Simulation summary

- rhombohedral Na2ThS3 (space group R-3, No. 148): HSEsol magnetization M 0.00 μ_B/atom